formula & space group & system & theory & median phonon MFP for thermal transport [nm] & thermal-conductivity-weighted median phonon group velocity [km/s] & median lifetime of the phonons responsible for heat conduction [ps] \\
\hline
zinc phosphorus triselenide & R-3, #148 & at 300 K & r2SCAN+rVV10 & 18 & 2.1 & 8.3 \\
Ca$_{3}$As$_{2}$P & P-62m, #189 & at 300 K & r2SCAN+rVV10 & 43 & 3.0 & 14 \\
ordered Mg$_{0.25}$Zn$_{0.75}$O & Pmn2$_{1}$, #31 & at 300 K & DFT-r2SCAN & 140 & 2.8 & 44 \\
NaCu$_{3}$F$_{7}$ (sodium copper fluoride) & C2/c, #15 & at 300 K & DFT-r2SCAN & 6.9 & 2.2 & 2.7 \\
scandium(III) telluride & R-3, #148 & at 300 K & r2SCAN+rVV10 & 49 & 1.9 & 25 \\
D03 WTa$_{3}$ & - & at 600 K & DFT-r2SCAN & 36 & 2.0 & 16 \\
Mg$_{3}$Ta$_{6}$O$_{11}$ (magnesium tantalum oxide) & P-3m1, #164 & at 600 K & DFT-r2SCAN & 59 & 3.1 & 19 \\
NdCrS$_{3}$ (neodymium chromium sulfide) & Pnma, #62 & at 600 K & DFT-r2SCAN & 17 & 2.8 & 4.9 \\
Sr$_{3}$MnTi$_{2}$O$_{9}$ (strontium manganese titanium oxide) & P-3m1, #164 & at 600 K & r2SCAN+U & 1.7 & 3.9 & 0.45 \\
cobalt indate & Fd-3m, #227 & at 600 K & r2SCAN+U & 84 & 3.0 & 24 \\
CoRu$_{7}$ intermetallic & P-6m2, #187 & at 300 K & DFT-r2SCAN & 25 & 2.3 & 13 \\
strontium metavanadate & Pnma, #62 & at 300 K & DFT-r2SCAN & 12 & 2.7 & 4.7 \\